Relaxed structures from a DFT study of the reaction N-Si(SiCl3)(NH2)2* + NH3 → N-Si(NH2)3* + SiHCl3 (co-reactant's ligand exchange; following N-H* + Si2Cl6 → N-Si(SiCl3)Cl2* + HCl and then N-Si(SiCl3)Cl2* + NH3 → N-Si(SiCl3)Cl(NH2)* + HCl and then N-Si(SiCl3)Cl(NH2)* + NH3 → N-Si(SiCl3)(NH2)2* + HCl; the grafted Si is bonded to one NH of the surface; SiCl3 = trichlorosilyl) on β-Si3N4(0001) with 6.0 NH2 and 6.0 NH per nm²

They can include metastable forms, forms that only their symmetry keeps from distorting, and reference structures, such as a clean host or a free molecule. Many lattices were held, and may come from another functional. Learned potentials proposed many of the starting structures, and made any amorphous part.

A slab (3 Cl, 51 H, 72 N and 47 Si atoms), relaxed in r2SCAN+rVV10 with the first 60 atoms held:
173
Lattice="13.1581 0 0 -6.5791 11.3953 0 0 0 27.5" pbc="T T F"
H 10.907 0.976 6
H 6.859 1.361 6
H 1.971 1.461 6
H 4.328 4.775 6
H 0.28 5.159 6
H 8.55 5.26 6
H -2.251 8.573 6
H 6.859 8.958 6
H 1.971 9.058 6
H 4.546 1.866 6.36
H -0.657 2.727 6.36
H 9.268 3.005 6.359
H -2.033 5.664 6.36
H 5.922 6.525 6.36
H 2.69 6.803 6.359
H 4.546 9.463 6.36
H -0.657 10.323 6.36
H -3.89 10.602 6.359
N 8.772 0 7.197
Si 10.487 0.212 7.197
Si 7.731 1.378 7.197
Si 1.52 2.207 7.197
N -0.203 2.392 7.197
N 4.609 2.426 7.197
N 8.752 2.779 7.197
N 2.193 3.798 7.197
Si 3.908 4.011 7.197
Si 1.152 5.177 7.197
Si 8.099 6.006 7.197
N -1.97 6.225 7.197
N 6.376 6.19 7.197
N 2.173 6.577 7.197
N -4.386 7.597 7.197
Si -2.672 7.809 7.197
Si 7.731 8.975 7.197
Si 1.52 9.804 7.197
N -0.203 9.989 7.197
N 4.609 10.023 7.197
N -4.406 10.375 7.197
N 4.386 0 8.649
N 10.985 1.02 8.649
N 1.97 1.372 8.649
N 6.782 1.406 8.649
Si 5.059 1.591 8.649
Si -1.152 2.42 8.649
Si 9.251 3.586 8.649
N -2.193 3.798 8.649
N 4.406 4.818 8.649
N 0.203 5.205 8.649
N 8.549 5.171 8.649
Si -1.52 5.39 8.649
Si 5.427 6.218 8.649
Si 2.672 7.384 8.649
N 4.386 7.597 8.649
N -2.173 8.617 8.649
N 1.97 8.969 8.649
N 6.782 9.003 8.649
Si 5.059 9.188 8.649
Si -1.152 10.017 8.649
Si -3.908 11.183 8.649
Si 10.492 0.2 10.101
Si 7.739 1.388 10.101
Si 1.504 2.209 10.102
N -0.22 2.394 10.095
N 4.615 2.413 10.094
N 8.76 2.791 10.093
N 2.191 3.8 10.129
Si 3.913 3.998 10.101
Si 1.157 5.189 10.102
Si 8.086 6.007 10.102
N -1.963 6.212 10.094
N 6.361 6.19 10.094
N 2.183 6.589 10.093
N -4.386 7.599 10.13
Si -2.664 7.798 10.102
Si 7.738 8.988 10.1
Si 1.505 9.801 10.105
N -0.219 9.987 10.095
N 4.615 10.008 10.095
N -4.4 10.39 10.093
N 2.193 11.391 10.128
N 4.385 0.002 11.643
N 10.992 1.001 11.552
N 1.95 1.377 11.555
N 6.795 1.419 11.552
Si 5.078 1.587 11.554
Si -1.164 2.408 11.557
Si 9.243 3.601 11.556
N 10.963 3.799 11.647
N 4.411 4.799 11.554
N 0.214 5.227 11.557
N 8.531 5.176 11.555
Si -1.508 5.387 11.557
Si 5.419 6.203 11.556
Si 2.673 7.395 11.552
N 4.389 7.597 11.648
N -2.165 8.6 11.556
N 1.943 8.962 11.566
N 6.794 9.021 11.553
Si 5.075 9.185 11.556
Si -1.165 10.008 11.557
Si -3.912 11.202 11.552
N -0.158 2.423 12.938
N 4.575 2.45 12.94
N 8.745 2.73 12.938
N 6.421 6.219 12.939
N -2.025 6.253 12.937
N 2.206 6.508 12.946
N -0.166 10.029 12.945
N 4.558 10.053 12.939
N -4.404 10.326 12.932
Si 10.469 0.235 13.017
Si 7.719 1.366 13.02
Si 1.536 2.208 13.02
Si 3.903 4.015 13.018
Si 1.144 5.155 13.018
Si 8.115 6.007 13.019
Si -2.685 7.828 13.019
Si 7.727 8.964 13.012
Si 1.527 9.819 13.02
N 8.767 0 13.154
N 2.196 3.796 13.175
N 8.768 7.598 13.178
H 4.175 1.818 13.633
H 9.504 2.674 13.62
H -0.491 3.107 13.619
H -2.46 5.621 13.613
H 3.019 6.352 13.553
H 6.082 6.898 13.622
H 4.166 9.42 13.634
H -3.639 10.266 13.606
H -0.486 10.74 13.607
H 1.959 7.904 14.172
N 10.883 1.149 14.413
N 6.746 1.262 14.438
N 2.1 1.377 14.425
N 4.326 4.938 14.409
N 0.131 5.101 14.412
N 8.68 5.179 14.425
N -2.264 8.738 14.417
N 2.011 8.905 14.424
N 6.726 8.907 14.414
H -0.568 5.83 14.489
H 6.038 9.635 14.543
H 1.812 0.417 14.557
H 11.849 1.398 14.565
H 8.379 4.222 14.558
H 5.297 5.164 14.567
H -1.332 9.098 14.556
H 6.1 2.007 14.653
H 7.249 0.935 15.255
H 10.408 0.861 15.26
H 2.067 1.912 15.283
H 3.85 4.697 15.269
H 0.632 4.979 15.283
H 8.613 5.71 15.283
H -2.749 8.532 15.278
H 7.189 8.654 15.276
Si 1.833 9.206 16.078
H -0.335 8.286 16.258
H 5.993 11.255 16.442
N 0.212 9.051 16.63
N 2.391 10.73 16.618
H 3.398 10.825 16.793
Cl 5.051 7.261 16.886
N 5.421 10.8 17.148
H 5.679 9.817 17.151
Cl 2.207 5.672 17.317
Si 3.046 7.576 17.304
H 1.882 11.129 17.397
H 0 9.181 17.611
H 5.701 11.177 18.047
Cl 2.983 8.193 19.281

A slab (3 Cl, 51 H, 72 N and 47 Si atoms), relaxed in r2SCAN+rVV10 with the first 60 atoms held:
173
Lattice="13.1581 0 0 -6.5791 11.3953 0 0 0 27.5" pbc="T T F"
H 10.907 0.976 6
H 6.859 1.361 6
H 1.971 1.461 6
H 4.328 4.775 6
H 0.28 5.159 6
H 8.55 5.26 6
H -2.251 8.573 6
H 6.859 8.958 6
H 1.971 9.058 6
H 4.546 1.866 6.36
H -0.657 2.727 6.36
H 9.268 3.005 6.359
H -2.033 5.664 6.36
H 5.922 6.525 6.36
H 2.69 6.803 6.359
H 4.546 9.463 6.36
H -0.657 10.323 6.36
H -3.89 10.602 6.359
N 8.772 0 7.197
Si 10.487 0.212 7.197
Si 7.731 1.378 7.197
Si 1.52 2.207 7.197
N -0.203 2.392 7.197
N 4.609 2.426 7.197
N 8.752 2.779 7.197
N 2.193 3.798 7.197
Si 3.908 4.011 7.197
Si 1.152 5.177 7.197
Si 8.099 6.006 7.197
N -1.97 6.225 7.197
N 6.376 6.19 7.197
N 2.173 6.577 7.197
N -4.386 7.597 7.197
Si -2.672 7.809 7.197
Si 7.731 8.975 7.197
Si 1.52 9.804 7.197
N -0.203 9.989 7.197
N 4.609 10.023 7.197
N -4.406 10.375 7.197
N 4.386 0 8.649
N 10.985 1.02 8.649
N 1.97 1.372 8.649
N 6.782 1.406 8.649
Si 5.059 1.591 8.649
Si -1.152 2.42 8.649
Si 9.251 3.586 8.649
N -2.193 3.798 8.649
N 4.406 4.818 8.649
N 0.203 5.205 8.649
N 8.549 5.171 8.649
Si -1.52 5.39 8.649
Si 5.427 6.218 8.649
Si 2.672 7.384 8.649
N 4.386 7.597 8.649
N -2.173 8.617 8.649
N 1.97 8.969 8.649
N 6.782 9.003 8.649
Si 5.059 9.188 8.649
Si -1.152 10.017 8.649
Si -3.908 11.183 8.649
Si 10.491 0.201 10.098
Si 7.736 1.383 10.103
Si 1.505 2.207 10.103
N -0.221 2.393 10.096
N 4.618 2.411 10.097
N 8.758 2.789 10.095
N 2.192 3.798 10.129
Si 3.914 3.996 10.102
Si 1.159 5.188 10.1
Si 8.086 6.012 10.099
N -1.964 6.213 10.093
N 6.36 6.191 10.095
N 2.181 6.59 10.092
N -4.387 7.601 10.127
Si -2.666 7.801 10.103
Si 7.739 8.99 10.099
Si 1.505 9.8 10.107
N -0.219 9.985 10.098
N 4.619 10.012 10.092
N -4.398 10.39 10.094
N 2.194 11.391 10.126
Si 9.241 3.606 11.548
N 10.983 1.009 11.55
N 1.951 1.373 11.555
N 6.797 1.404 11.554
Si 5.081 1.584 11.559
Si -1.165 2.411 11.558
N 4.41 4.799 11.555
N 0.212 5.22 11.552
N 8.538 5.186 11.553
Si -1.508 5.39 11.554
Si 5.413 6.204 11.554
Si 2.669 7.399 11.551
N 4.387 7.599 11.648
N -2.171 8.6 11.557
N 1.952 8.97 11.564
N 6.794 9.018 11.553
Si 5.076 9.186 11.551
Si -1.158 10.002 11.564
Si -3.908 11.198 11.555
N 10.961 3.802 11.654
N -2.19 11.393 11.651
N -0.158 2.421 12.942
N 4.582 2.455 12.942
N 8.712 2.738 12.919
N 6.416 6.215 12.938
N -2.023 6.256 12.939
N 2.194 6.501 12.933
N -0.155 9.991 12.947
N 4.563 10.059 12.929
N -4.404 10.323 12.936
Si 10.456 0.227 13.004
Si 7.705 1.36 13.034
Si 1.541 2.204 13.021
Si 3.903 4.019 13.021
Si 1.144 5.148 13.01
Si 8.109 6.013 13.013
Si -2.681 7.835 13.027
Si 7.726 8.961 13.011
Si 1.54 9.803 13.04
N 8.763 0.003 13.164
N 2.196 3.793 13.17
N 8.769 7.596 13.175
H 4.185 1.823 13.638
H -0.471 3.127 13.612
H -2.439 5.616 13.616
H 2.99 6.381 13.567
H 6.067 6.877 13.632
H 4.125 9.415 13.59
H -3.643 10.275 13.616
H 9.238 3.009 13.739
H -0.54 10.586 13.678
H 1.901 7.917 14.17
N 2.104 1.38 14.428
N 4.313 4.939 14.419
N 0.126 5.086 14.404
N 8.634 5.173 14.444
N -2.287 8.729 14.444
N 2.09 8.901 14.405
N 6.714 8.928 14.419
N 10.988 0.932 14.504
N 6.783 1.306 14.469
H 11.947 1.27 14.463
H -0.585 5.802 14.476
H 6.132 9.752 14.52
H 1.809 0.425 14.575
H 5.278 5.17 14.6
H 6.081 1.988 14.703
H 8.093 4.354 14.697
H -1.328 8.855 14.751
H 10.408 1.669 14.885
H 8.698 5.789 15.246
H -2.86 8.482 15.242
H 7.15 0.777 15.252
H 2.066 1.921 15.282
H 3.813 4.72 15.27
H 0.62 4.96 15.279
H 7.211 8.73 15.28
H 4.046 10.836 15.639
H 4.536 9.262 15.812
H 0.149 7.511 15.877
Si 1.89 9.14 16.104
N 3.901 9.963 16.192
N 0.276 8.407 16.337
N 1.451 10.66 16.789
H 4.221 10.146 17.141
Cl 4.997 7.037 17.237
H 0.532 10.749 17.196
H 2.104 11.31 17.193
Cl 2.097 5.52 17.328
H -0.045 8.301 17.295
Si 2.947 7.427 17.428
Cl 2.71 7.983 19.417

A slab (3 Cl, 51 H, 72 N and 47 Si atoms), relaxed in r2SCAN+rVV10 with the first 60 atoms held:
173
Lattice="13.1581 0 0 -6.5791 11.3953 0 0 0 27.5" pbc="T T F"
H 10.907 0.976 6
H 6.859 1.361 6
H 1.971 1.461 6
H 4.328 4.775 6
H 0.28 5.159 6
H 8.55 5.26 6
H -2.251 8.573 6
H 6.859 8.958 6
H 1.971 9.058 6
H 4.546 1.866 6.36
H -0.657 2.727 6.36
H 9.268 3.005 6.359
H -2.033 5.664 6.36
H 5.922 6.525 6.36
H 2.69 6.803 6.359
H 4.546 9.463 6.36
H -0.657 10.323 6.36
H -3.89 10.602 6.359
N 8.772 0 7.197
Si 10.487 0.212 7.197
Si 7.731 1.378 7.197
Si 1.52 2.207 7.197
N -0.203 2.392 7.197
N 4.609 2.426 7.197
N 8.752 2.779 7.197
N 2.193 3.798 7.197
Si 3.908 4.011 7.197
Si 1.152 5.177 7.197
Si 8.099 6.006 7.197
N -1.97 6.225 7.197
N 6.376 6.19 7.197
N 2.173 6.577 7.197
N -4.386 7.597 7.197
Si -2.672 7.809 7.197
Si 7.731 8.975 7.197
Si 1.52 9.804 7.197
N -0.203 9.989 7.197
N 4.609 10.023 7.197
N -4.406 10.375 7.197
N 4.386 0 8.649
N 10.985 1.02 8.649
N 1.97 1.372 8.649
N 6.782 1.406 8.649
Si 5.059 1.591 8.649
Si -1.152 2.42 8.649
Si 9.251 3.586 8.649
N -2.193 3.798 8.649
N 4.406 4.818 8.649
N 0.203 5.205 8.649
N 8.549 5.171 8.649
Si -1.52 5.39 8.649
Si 5.427 6.218 8.649
Si 2.672 7.384 8.649
N 4.386 7.597 8.649
N -2.173 8.617 8.649
N 1.97 8.969 8.649
N 6.782 9.003 8.649
Si 5.059 9.188 8.649
Si -1.152 10.017 8.649
Si -3.908 11.183 8.649
Si 10.492 0.2 10.1
Si 7.738 1.386 10.1
Si 1.503 2.208 10.102
N -0.223 2.389 10.099
N 4.615 2.414 10.09
N 8.765 2.787 10.095
N 2.189 3.799 10.126
Si 3.911 3.998 10.099
Si 1.159 5.191 10.104
Si 8.086 6.012 10.1
N -1.96 6.213 10.095
N 6.36 6.191 10.095
N 2.179 6.596 10.1
N -4.386 7.601 10.125
Si -2.666 7.797 10.101
Si 7.739 8.989 10.101
Si 1.504 9.801 10.105
N -0.219 9.985 10.094
N 4.619 10.011 10.096
N -4.402 10.392 10.093
N 2.194 11.39 10.133
N 6.794 1.409 11.546
Si 5.076 1.584 11.547
Si 9.251 3.612 11.544
N 4.402 4.803 11.549
N 8.545 5.187 11.55
Si -1.175 10.008 11.547
N 4.379 0.001 11.635
N 10.98 1.003 11.56
N 1.94 1.376 11.558
Si -1.165 2.408 11.562
N -2.188 3.803 11.646
N 0.22 5.229 11.562
Si -1.499 5.39 11.556
Si 5.415 6.201 11.557
Si 2.669 7.402 11.564
N -2.168 8.597 11.555
N 1.941 8.974 11.574
N 6.8 9.017 11.557
Si 5.083 9.18 11.551
Si -3.919 11.202 11.555
N 4.388 7.598 11.65
N 4.556 2.447 12.918
N 8.735 2.737 12.914
N 6.424 6.206 12.934
N -2.011 6.253 12.94
N -0.179 10.032 12.932
N 4.554 10.051 12.926
N -4.404 10.322 12.935
Si 10.449 0.217 13.01
Si 7.701 1.387 13.027
Si 1.535 2.21 13.024
N -0.169 2.413 12.955
Si 3.897 4.015 13.011
Si 1.147 5.167 13.028
Si 8.117 6.007 13.017
N 2.19 6.531 12.964
Si -2.678 7.825 13.022
Si 7.731 8.956 13.022
Si 1.508 9.829 13.023
N 8.749 0.016 13.182
N 2.188 3.801 13.164
N -4.381 7.593 13.176
H 4.164 1.818 13.618
H -0.485 3.119 13.623
H -2.384 5.614 13.64
H 2.986 6.411 13.6
H 4.227 9.395 13.63
H -3.654 10.29 13.626
H -0.548 10.682 13.624
H 6.049 6.813 13.663
H 9.152 3.105 13.759
H 1.83 7.966 14.324
N 2.106 1.388 14.427
N 6.75 1.381 14.437
N 4.337 4.899 14.411
N 0.154 5.094 14.44
N 8.643 5.156 14.439
N -2.237 8.719 14.433
N 6.737 8.918 14.43
N 11 0.864 14.541
H 11.975 1.161 14.484
N 1.942 8.976 14.466
H 1.812 0.435 14.588
H 6.047 2.074 14.633
H 5.314 5.07 14.601
H -0.487 5.86 14.601
H -1.251 8.877 14.595
H 6.188 9.743 14.624
H 8.022 4.405 14.723
H 10.472 1.665 14.873
H 7.026 0.805 15.221
H 8.7 5.789 15.232
H 2.116 1.931 15.281
H 3.846 4.655 15.264
H 0.666 4.868 15.285
H -2.699 8.409 15.279
H 7.162 8.546 15.27
H 4.116 10.808 15.667
H 4.395 9.12 15.991
Si 2.07 9.472 16.077
N 3.846 9.968 16.257
N 1.321 10.896 16.63
H 8.396 0.362 16.798
H 1.776 7.242 16.825
Si 4.734 6.919 16.961
Cl 6.572 5.792 17.097
N 1.617 8.206 17.092
H 4.104 10.132 17.232
H 0.467 10.844 17.165
Cl 3.348 5.346 17.6
H 1.736 8.293 18.092
Cl 4.849 8.04 18.833

A slab (3 Cl, 51 H, 72 N and 47 Si atoms), relaxed in r2SCAN+rVV10 with the first 60 atoms held:
173
Lattice="13.1581 0 0 -6.5791 11.3953 0 0 0 27.5" pbc="T T F"
H 10.907 0.976 6
H 6.859 1.361 6
H 1.971 1.461 6
H 4.328 4.775 6
H 0.28 5.159 6
H 8.55 5.26 6
H -2.251 8.573 6
H 6.859 8.958 6
H 1.971 9.058 6
H 4.546 1.866 6.36
H -0.657 2.727 6.36
H 9.268 3.005 6.359
H -2.033 5.664 6.36
H 5.922 6.525 6.36
H 2.69 6.803 6.359
H 4.546 9.463 6.36
H -0.657 10.323 6.36
H -3.89 10.602 6.359
N 8.772 0 7.197
Si 10.487 0.212 7.197
Si 7.731 1.378 7.197
Si 1.52 2.207 7.197
N -0.203 2.392 7.197
N 4.609 2.426 7.197
N 8.752 2.779 7.197
N 2.193 3.798 7.197
Si 3.908 4.011 7.197
Si 1.152 5.177 7.197
Si 8.099 6.006 7.197
N -1.97 6.225 7.197
N 6.376 6.19 7.197
N 2.173 6.577 7.197
N -4.386 7.597 7.197
Si -2.672 7.809 7.197
Si 7.731 8.975 7.197
Si 1.52 9.804 7.197
N -0.203 9.989 7.197
N 4.609 10.023 7.197
N -4.406 10.375 7.197
N 4.386 0 8.649
N 10.985 1.02 8.649
N 1.97 1.372 8.649
N 6.782 1.406 8.649
Si 5.059 1.591 8.649
Si -1.152 2.42 8.649
Si 9.251 3.586 8.649
N -2.193 3.798 8.649
N 4.406 4.818 8.649
N 0.203 5.205 8.649
N 8.549 5.171 8.649
Si -1.52 5.39 8.649
Si 5.427 6.218 8.649
Si 2.672 7.384 8.649
N 4.386 7.597 8.649
N -2.173 8.617 8.649
N 1.97 8.969 8.649
N 6.782 9.003 8.649
Si 5.059 9.188 8.649
Si -1.152 10.017 8.649
Si -3.908 11.183 8.649
Si 10.493 0.199 10.1
Si 7.738 1.384 10.098
Si 1.502 2.209 10.102
N -0.225 2.388 10.1
N 4.616 2.414 10.089
N 8.762 2.787 10.095
N 2.19 3.799 10.126
Si 3.911 3.998 10.1
Si 1.16 5.191 10.103
Si 8.085 6.011 10.098
N -1.96 6.214 10.095
N 6.361 6.19 10.095
N 2.181 6.595 10.099
N -4.388 7.6 10.122
Si -2.669 7.797 10.1
Si 7.737 8.989 10.102
Si 1.508 9.801 10.104
N -0.218 9.988 10.098
N 4.621 10.01 10.098
N -4.404 10.391 10.093
N 2.195 11.391 10.127
N 6.793 1.401 11.544
Si 5.073 1.584 11.546
Si 9.25 3.61 11.544
N 4.406 4.802 11.549
N 8.548 5.187 11.546
Si -1.181 10.009 11.545
N 4.373 0.002 11.634
N 10.977 1.002 11.562
N 1.939 1.378 11.556
Si -1.166 2.405 11.565
N -2.189 3.802 11.649
N 0.22 5.225 11.561
Si -1.498 5.389 11.556
Si 5.418 6.2 11.558
Si 2.673 7.401 11.561
N -2.182 8.601 11.555
N 1.956 8.978 11.567
N 6.8 9.019 11.559
Si 5.083 9.182 11.557
Si -3.923 11.204 11.551
N 4.391 7.596 11.652
N 4.548 2.446 12.917
N 8.73 2.737 12.915
N 6.431 6.2 12.934
N -2.002 6.256 12.941
N -0.178 10.007 12.922
N 4.557 10.052 12.936
N -4.412 10.327 12.932
Si 10.445 0.215 13.013
Si 7.708 1.38 13.021
Si 1.535 2.211 13.024
N -0.167 2.41 12.956
Si 3.898 4.021 13.014
Si 1.148 5.164 13.026
Si 8.124 6.006 13.014
N 2.19 6.528 12.956
Si -2.681 7.82 13.019
Si 7.727 8.959 13.028
Si 1.507 9.809 13.024
N 8.741 0.002 13.175
N 2.19 3.8 13.166
N -4.382 7.597 13.167
H 4.152 1.824 13.621
H -0.486 3.111 13.628
H -2.386 5.619 13.638
H 2.984 6.414 13.596
H 4.234 9.401 13.648
H 9.203 3.056 13.75
H 6.061 6.82 13.655
H -3.693 10.357 13.651
H -0.699 10.186 13.771
H 1.84 7.948 14.331
N 2.105 1.385 14.431
N 4.34 4.911 14.407
N 0.157 5.085 14.439
N 8.684 5.167 14.429
N 6.762 8.914 14.439
N 10.965 0.885 14.539
H 11.941 1.175 14.519
N 6.831 1.565 14.497
H 6.255 2.402 14.483
N -2.223 8.677 14.464
N 1.929 8.959 14.465
H 1.747 0.458 14.615
H 5.311 5.116 14.594
H -0.497 5.839 14.599
H 6.202 0.801 14.723
H 8.102 4.39 14.723
H 6.126 9.662 14.658
H -1.274 8.537 14.792
H 10.422 1.669 14.883
H 8.734 5.802 15.219
H -2.862 8.495 15.23
H 2.115 1.948 15.272
H 3.85 4.7 15.268
H 0.67 4.868 15.286
H 7.075 8.404 15.253
H 3.905 10.928 15.705
H 7.613 0.383 16.083
Si 1.871 9.523 16.065
H 4.202 9.302 16.209
N 3.592 10.144 16.345
N 0.958 10.866 16.522
Cl 6.644 6.142 16.945
H 1.808 7.313 16.934
H 0.05 10.73 16.942
Si 4.73 7.148 16.971
N 1.479 8.255 17.109
H 3.74 10.437 17.311
Cl 3.462 5.478 17.588
H 1.455 8.417 18.107
Cl 4.874 8.172 18.87

A slab (3 Cl, 51 H, 72 N and 47 Si atoms), relaxed in r2SCAN+rVV10 with the first 60 atoms held:
173
Lattice="13.1581 0 0 -6.5791 11.3953 0 0 0 27.5" pbc="T T F"
H 10.907 0.976 6
H 6.859 1.361 6
H 1.971 1.461 6
H 4.328 4.775 6
H 0.28 5.159 6
H 8.55 5.26 6
H -2.251 8.573 6
H 6.859 8.958 6
H 1.971 9.058 6
H 4.546 1.866 6.36
H -0.657 2.727 6.36
H 9.268 3.005 6.359
H -2.033 5.664 6.36
H 5.922 6.525 6.36
H 2.69 6.803 6.359
H 4.546 9.463 6.36
H -0.657 10.323 6.36
H -3.89 10.602 6.359
N 8.772 0 7.197
Si 10.487 0.212 7.197
Si 7.731 1.378 7.197
Si 1.52 2.207 7.197
N -0.203 2.392 7.197
N 4.609 2.426 7.197
N 8.752 2.779 7.197
N 2.193 3.798 7.197
Si 3.908 4.011 7.197
Si 1.152 5.177 7.197
Si 8.099 6.006 7.197
N -1.97 6.225 7.197
N 6.376 6.19 7.197
N 2.173 6.577 7.197
N -4.386 7.597 7.197
Si -2.672 7.809 7.197
Si 7.731 8.975 7.197
Si 1.52 9.804 7.197
N -0.203 9.989 7.197
N 4.609 10.023 7.197
N -4.406 10.375 7.197
N 4.386 0 8.649
N 10.985 1.02 8.649
N 1.97 1.372 8.649
N 6.782 1.406 8.649
Si 5.059 1.591 8.649
Si -1.152 2.42 8.649
Si 9.251 3.586 8.649
N -2.193 3.798 8.649
N 4.406 4.818 8.649
N 0.203 5.205 8.649
N 8.549 5.171 8.649
Si -1.52 5.39 8.649
Si 5.427 6.218 8.649
Si 2.672 7.384 8.649
N 4.386 7.597 8.649
N -2.173 8.617 8.649
N 1.97 8.969 8.649
N 6.782 9.003 8.649
Si 5.059 9.188 8.649
Si -1.152 10.017 8.649
Si -3.908 11.183 8.649
Si 10.492 0.2 10.1
Si 7.738 1.385 10.101
Si 1.504 2.208 10.102
N -0.221 2.393 10.095
N 4.616 2.413 10.092
N 8.76 2.789 10.094
N 2.19 3.799 10.129
Si 3.912 3.997 10.099
Si 1.159 5.191 10.103
Si 8.087 6.013 10.099
N -1.96 6.213 10.096
N 6.362 6.192 10.093
N 2.183 6.593 10.098
N -4.385 7.601 10.127
Si -2.665 7.798 10.101
Si 7.737 8.989 10.104
Si 1.504 9.801 10.104
N -0.22 9.985 10.094
N 4.619 10.011 10.097
N -4.401 10.391 10.094
N 2.193 11.39 10.13
N 6.795 1.407 11.549
Si 5.077 1.58 11.549
Si 9.245 3.61 11.545
N 4.409 4.803 11.547
N 10.978 1.01 11.55
N 1.947 1.376 11.555
Si -1.167 2.409 11.555
N 0.22 5.233 11.563
N 8.542 5.188 11.551
Si -1.503 5.39 11.559
Si 5.418 6.206 11.552
Si 2.676 7.403 11.557
N -2.168 8.597 11.557
N 1.943 8.969 11.568
N 6.8 9.014 11.56
Si 5.083 9.189 11.56
Si -1.17 10.007 11.552
Si -3.919 11.197 11.558
N -2.2 11.393 11.641
N -2.193 3.803 11.651
N 4.392 7.602 11.65
N -0.155 2.434 12.934
N 4.568 2.444 12.927
N 8.713 2.746 12.917
N 6.42 6.208 12.933
N -2.018 6.251 12.944
N -0.167 10.035 12.932
N 4.572 10.073 12.931
N -4.415 10.324 12.941
Si 10.464 0.237 13.018
Si 7.705 1.373 13.029
Si 1.541 2.211 13.018
Si 3.909 4.013 13.007
Si 1.156 5.161 13.02
Si 8.112 6.008 13.017
N 2.209 6.518 12.955
Si -2.687 7.826 13.02
Si 7.717 8.96 13.036
Si 1.524 9.823 13.021
N 8.762 0.012 13.183
N 2.2 3.799 13.168
N 8.771 7.594 13.181
H 4.168 1.815 13.623
H -0.477 3.135 13.604
H -2.426 5.614 13.628
H 3.021 6.366 13.564
H 6.067 6.859 13.635
H -3.67 10.302 13.638
H -0.516 10.716 13.607
H 9.253 3.005 13.733
H 4.297 9.453 13.689
H 1.951 7.929 14.231
N 6.747 1.316 14.441
H 11.955 1.32 14.443
N 2.1 1.386 14.427
N 4.341 4.907 14.409
N 0.164 5.1 14.433
N 8.637 5.169 14.447
N -2.226 8.723 14.425
N 1.964 8.934 14.435
N 6.73 8.878 14.439
N 11.001 0.975 14.488
H -1.233 8.892 14.529
H 1.771 0.444 14.588
H 5.316 5.116 14.576
H -0.519 5.831 14.578
H 6.062 2.022 14.656
H 8.09 4.346 14.677
H 6.089 9.616 14.69
H 10.412 1.687 14.899
H 7.106 0.815 15.245
H 2.076 1.937 15.276
H 3.904 4.575 15.26
H 0.638 4.835 15.287
H 8.614 5.786 15.253
H -2.649 8.399 15.285
H 7.1 8.407 15.254
H 4.326 7.456 15.688
H 3.998 11.016 15.807
Si 2.211 9.45 16.026
H -0.087 10.109 16.358
N 3.664 10.227 16.372
H 1.722 7.192 16.498
N 0.868 10.369 16.56
N 2.319 7.88 16.959
Cl 6.175 6.163 17.078
Si 4.164 7.022 17.08
H 4.117 10.157 17.27
H 0.931 10.941 17.388
Cl 3.193 5.223 17.579
H 1.941 7.973 17.9
Cl 4.505 8.175 18.791
